DFT results

## hexagonal Ru (space group P6<sub>3</sub>/mmc), Al-P complex formed by replacing two Ru atoms with one Al and one P, 96 atoms in the defect-free supercell
DFT-r2SCAN results
remark: not checked against measurements; the interaction reaches far, so further shells and periodic images may matter; only an order of magnitude, with no vibrational entropy
log10 of the equilibrium pairing constant (the pairs' concentration over the product of the lone atoms', all per host atom, in dilute solution at 100 °C): 2.8
log10 of the equilibrium pairing constant (the pairs' concentration over the product of the lone atoms', all per host atom, in dilute solution at 400 °C): 2.1